DFT results

## rutile GeO₂, N atom occupying an O lattice site, charge 0, spin 1/2, about C2v symmetry, nucleus: Ge with 5 O at 1.86 to 1.92 Å and 1 N at 1.91 Å, 1.91 Å from the atom with the most spin, mean of 2 alike
DD-PBE0 on HSE06 geometries results
remark: the isotropic part lacks core polarization
⁷³Ge isotropic HF parameter a: 19.1 MHz
anisotropic ⁷³Ge hyperfine coupling constant b (A∥ = a + 2b): 0.49 MHz

## zinc-blende SiGe in F-43m, P on Si's site next to a vacancy of Si, an ordered alloy, charge 0, spin 1/2, about C1 symmetry, nucleus: Ge with 1 P at 2.44 Å and 2 Si at 2.48 to 2.49 Å, 3.48 Å from the atom with the most spin
HSE06 results
remark: the ground state is unsure; rough, as it's sensitive to the k-mesh; the isotropic part lacks core polarization
⁷³Ge isotropic HF parameter a: -52.5 MHz
anisotropic ⁷³Ge hyperfine coupling constant b (A∥ = a + 2b): -1.00 MHz